Compound; Symmetry; System; Functional; Calculated minimum direct band gap [eV]; experiment
FrZnBi; -; slab model of the (11-20) surface, with a thickness of about 9 Å; PBEsol; 0.714; -
(010)-oriented HgZn2SSe2 surface; Cm; 4.0 Å thick film; HISS; 3.232; -
(110)-oriented ordered AlP0.5As0.5 surface; I-42d; 3.9 Å thick film; r2SCAN; 2.574; -
(110)-oriented MgCuP surface; F-43m; 4.1 Å thick film; N12-SX; 1.249; -
(11-20)-oriented SrAlSiH surface; P3m1; 4.2 Å thick film; evGW0@r2SCAN; 2.648; -
Mg2SeTe; P3m1; (11-20) surface, 13.2 Å film; HISS; 3.567; -
ordered W0.6Mo0.4S1.4Se0.6; Cm; -; r2SCAN; 1.529; -
AgInSe2; Pna21; (010) surface, 4.3 Å film; HSE06; 2.530; bulk AgInSe2 (chalcopyrite, I-42d): band gap = 1.24 eV (300 K)
(110)-oriented YMoN3 surface; Pmc21; 12.1 Å thick film; HSE12s; 2.349; -
(001)-oriented ScBiO3 surface; P21/c; 7.5 Å thick film; HISS; 5.137; -
calcium dioxide (CaO2); Immm; (001)-oriented surface, 11.4 Å thick film; HSE06; 4.083; -
NaAgC2; P4/mmm; (110) surface, 15.8 Å film; HSE06; 2.999; -